DFT results

SnF4(s) [I4/mmm], etch reaction SnF4(s) + 2 CH3COOH(g) → SnF2(CH3COO)2(g) + 2 HF(g)
functional: r2SCAN+rVV10
overall reaction energy per atom removed: 1.37 eV

m-ZrO2(-111) fluorinated to 18.0 F per nm², reaction Zr* + 4 F* + N2H4(g) → Zr vacancy + ZrF4(N2H4)(g) at a top Zr atom (originally bonded to 6 F; already out on the surface, 6.4 Å from its lattice site), 1.33 nm² cell of a rebuilt version of the surface
functional: RPBE//r2SCAN+rVV10
remark: not checked against measurements; the surface has many rebuilt forms, and lower ones may exist; the surface is metastable, as it has a lower form
overall reaction energy per atom removed: 0.24 eV

HfF4(-111), reaction Hf* + 4 F* + 3 CH3OH(g) → Hf vacancy + HfF(OCH3)3(g) + 3 HF(g) at a top Hf atom (originally bonded to 6 F), 1.78 nm² cell
functional: r2SCAN+rVV10
remark: this method missed its lab check on which materials etch
overall reaction energy per atom removed: 4.27 eV

ScF3(s) [Pm-3m], etch reaction ScF3(s) + NMe3(g) → ScF3(NMe3)(g)
functional: ωB97M-V//r2SCAN+rVV10
remark: only r2SCAN+rVV10 has a lab check's verdict
overall reaction energy per atom removed: 2.10 eV

LaCl3(10-10) facet, reaction La* + 3 Cl* + 2 N2H4(g) → La vacancy + LaCl3(N2H4)2(g) at a top La atom (originally bonded to 8 Cl), periodic surface cell, 1.96 nm² in area
functional: r2SCAN+rVV10
remark: not checked against measurements
overall reaction energy per atom removed: 2.31 eV

bare h-La2O3(0001) slab, reaction La* + 3 HCl(g) + NH3(g) → La vacancy holding 3 H + LaCl3(NH3)(g) at a top La atom (originally bonded to 6 O), periodic surface cell, 1.20 nm² in area
functional: r2SCAN+rVV10
remark: not checked against measurements; the last uptake includes an O atom's return to its site
overall reaction energy per atom removed: -2.28 eV

bulk MgO [Fm-3m], etch reaction MgO(s) + 2 HCl(g) + N2H4(g) → MgCl2(N2H4)(g) + H2O(g)
functional: rev-vdW-DF2//r2SCAN+rVV10
remark: only r2SCAN+rVV10 has a lab check's verdict
overall reaction energy per atom removed: 0.03 eV

β-ZrF4(100) with one added ZrF4 unit, reaction Zr* + 4 F* + CF3COOH(g) → ZrF3(CF3COO)(g) + HF(g) at the added Zr atom (originally bonded to 6 F), 1.54 nm² cell
functional: rev-vdW-DF2//r2SCAN+rVV10
remark: r2SCAN+rVV10 missed its lab check on which materials etch
overall reaction energy per atom removed: 1.66 eV

CuCl(s) [F-43m], etch reaction CuCl(s) + 2 N2H4(g) → CuCl(N2H4)2(g)
functional: r2SCAN+rVV10
overall reaction energy per atom removed: -0.06 eV

GaF3(01-12) surface at its five-coordinated site, reaction Ga* + 3 F* + 3 Htfac(g) → Ga vacancy + Ga(tfac)3(g) + 3 HF(g) (tfac = trifluoroacetylacetonate) at a top Ga atom (originally bonded to 5 F), periodic surface cell, 2.01 nm² in area
functional: ωB97M-V//r2SCAN+rVV10
remark: r2SCAN+rVV10 missed its lab check on which materials etch
overall reaction energy per atom removed: 3.02 eV

fluorinated rutile SnO2(110), with 9.3 F per nm², reaction Sn* + 4 F* + 4 iPrOH(g) → Sn vacancy + Sn(OiPr)4(g) + 4 HF(g) at a top Sn atom (originally bonded to 5 O and 1 F), 1.29 nm² cell
functional: ωB97M-V//r2SCAN+rVV10
remark: r2SCAN+rVV10 missed its lab check on which materials etch; sensitive to the slab's thickness
overall reaction energy per atom removed: 6.89 eV

PbF2(s) [Fm-3m], etch reaction PbF2(s) + 2 pyridine(g) → PbF2(py)2(g) (py = pyridine)
functional: ωB97M-V//r2SCAN+rVV10
remark: only r2SCAN+rVV10 has a lab check's verdict
overall reaction energy per atom removed: 1.00 eV

α-PdCl2, (110) surface, reaction Pd* + 2 Cl* + H(Me2amd)(g) → Pd vacancy + PdCl(Me2amd)(g) + HCl(g) (Me2amd = N,N'-dimethylacetamidinate) at a top Pd atom (originally bonded to 4 Cl), periodic surface cell, 1.55 nm² in area
functional: rev-vdW-DF2//r2SCAN+rVV10
remark: r2SCAN+rVV10 missed its lab check on which materials etch
overall reaction energy per atom removed: 3.94 eV

unmodified α-Al2O3(0001) surface, reaction Al* + 3 HCl(g) + N2H4(g) → Al vacancy holding 3 H + AlCl3(N2H4)(g) at a top Al atom (originally bonded to 3 O), periodic surface cell, 1.37 nm² in area
functional: ωB97M-V//r2SCAN+rVV10
remark: not checked against measurements
overall reaction energy per atom removed: -2.98 eV

InF3(01-12), reaction In* + 3 F* + 3 Hacnac(g) → In vacancy + In(acnac)3(g) + 3 HF(g) (acnac = 4-iminopent-2-en-2-olate) at a top In atom (originally bonded to 6 F), 1.17 nm² cell
functional: rev-vdW-DF2//r2SCAN+rVV10
remark: r2SCAN+rVV10 missed its lab check on which materials etch
overall reaction energy per atom removed: 3.43 eV

clean β-Ga2O3(010) surface, reaction Ga* + 3 HCl(g) + DME(g) → Ga vacancy holding 3 H + GaCl3(DME)(g) (DME = 1,2-dimethoxyethane) at a top Ga atom (originally bonded to 3 O), periodic surface cell, 1.37 nm² in area
functional: RPBE//r2SCAN+rVV10
remark: not checked against measurements; the surface is metastable, as it has a lower form
overall reaction energy per atom removed: -4.33 eV

α-AlF3(01-12) at the hexacoordinated surface site, reaction Al* + 3 F* + 3 SiH4(g) → Al vacancy + AlH3(g) + 3 SiH3F(g) at a top Al atom (originally bonded to 6 F), periodic surface cell, 1.92 nm² in area
functional: RPBE//r2SCAN+rVV10
remark: r2SCAN+rVV10 missed its lab check on which materials etch
overall reaction energy per atom removed: 5.20 eV

bulk YF3 [Pnma], etch reaction YF3(s) + HBr(g) → YF2Br(g) + HF(g)
functional: HSE06-D3(BJ)//r2SCAN+rVV10
remark: only r2SCAN+rVV10 has a lab check's verdict
overall reaction energy per atom removed: 4.37 eV

MgCl2(10-14) facet, reaction Mg* + 2 Cl* + 2 PF3(g) → Mg vacancy + MgCl2(PF3)2(g) at a top Mg atom (originally bonded to 5 Cl), periodic surface cell, 1.56 nm² in area
functional: RPBE//r2SCAN+rVV10
remark: not checked against measurements
overall reaction energy per atom removed: 1.86 eV

fluorinated Y2O3(111) surface of the bixbyite phase at a F coverage of 3.1 nm⁻², reaction Y* + 3 F* + CH3OH(g) → Y vacancy + YF2(OCH3)(g) + HF(g) at a top Y atom (originally bonded to 3 O and 3 F), periodic surface cell, 1.94 nm² in area
functional: HSE06-D3(BJ)//r2SCAN+rVV10
remark: r2SCAN+rVV10 missed its lab check on which materials etch
overall reaction energy per atom removed: 9.06 eV

chlorinated monoclinic HfO2(-111), with 9.2 Cl per nm², reaction Hf* + 4 Cl* + 3 CH3COOH(g) → Hf vacancy + HfCl(CH3COO)3(g) + 3 HCl(g) at a top Hf atom (originally bonded to 4 O and 3 Cl), 1.31 nm² cell
functional: ωB97M-V//r2SCAN+rVV10
remark: r2SCAN+rVV10 missed its lab check on which materials etch; includes the strain of a crowded layer; may include a rearrangement of the surface
overall reaction energy per atom removed: 1.23 eV

NiF2(110) facet, reaction Ni* + 2 F* + 2 Ga(NMe2)3(g) → Ni vacancy + Ni(NMe2)2(g) + 2 GaF(NMe2)2(g) at a top Ni atom (originally bonded to 5 F), periodic surface cell, 1.20 nm² in area
functional: ωB97M-V//r2SCAN+rVV10
remark: r2SCAN+rVV10 missed its lab check on which materials etch; its electronic state is in doubt
overall reaction energy per atom removed: 5.28 eV

MnCl2(10-14) facet, reaction Mn* + 2 Cl* + 2 N2H4(g) → Mn vacancy + MnCl2(N2H4)2(g) at a top Mn atom (originally bonded to 5 Cl), periodic surface cell, 1.58 nm² in area
functional: rev-vdW-DF2//r2SCAN+rVV10
remark: not checked against measurements
overall reaction energy per atom removed: 0.17 eV

CoCl2(10-14) + 1 CoCl2 unit, reaction Co* + 2 Cl* + NMe3(g) → CoCl2(NMe3)(g) at the added Co atom (originally bonded to 4 Cl), periodic surface cell, 1.49 nm² in area
functional: HSE06-D3(BJ)//r2SCAN+rVV10
remark: not checked against measurements
overall reaction energy per atom removed: 0.09 eV